Computed values

Crystal, System, Method, Remark, Result
ceria (ceric oxide), Ar_i, DD-RSH-CAM, the guest may have taken a host atom's site; this charge state isn't settled, "nearest-neighbour Ar–O distance, charge state +2 2.54 Å"
α-tellurium(IV) oxide, Ar_i, HSE06, this charge state isn't settled, "nearest-neighbour Ar–O distance, charge state 0 2.58 Å"